Formula; Space group; System; Theory; Remark; Result
CsKAs2O6; C2, No. 5; -; r2SCAN meta-GGA; -; formation energy -1.65 eV atom⁻¹
LuRu2P2; I4/mmm, No. 139; -; r2SCAN meta-GGA; -; K0 190 GPa
Co3Si; Fm-3m, No. 225; -; r2SCAN meta-GGA; -; magnetic moment 1.07 μ_B/atom
SrMg2As2; I4/mmm, No. 139; -; HSEsol; -; calculated band gap 0.87 eV
Ca6La3Os; P63/mmc, No. 194; -; r2SCAN meta-GGA; -; calculated band gap 0.00 eV
ZrRuAl; Cmcm, No. 63; -; r2SCAN meta-GGA; the magnetic order is undecided; "largest atomic magnetic moment 0.52 μB; spontaneous magnetization 0.09 T; abs(P(EF)) 0.0 %; energy of the lowest non-ferromagnetic order relative to the ferromagnetic state 3 meV per magnetic atom"
beta-VTeO4; -; -; r2SCANh; -; "largest atomic magnetic moment 0.70 μB; spontaneous magnetization 0.14 T; energy of the lowest non-ferromagnetic order relative to the ferromagnetic state 0.0 meV per magnetic atom"
IrSbTe; P213; compare: elements; GGA-PBEsol; -; "PBEsol equilibrium volume 21.87 Å³/atom; energy of formation ΔEf (GGA-PBEsol) -0.422 eV atom⁻¹"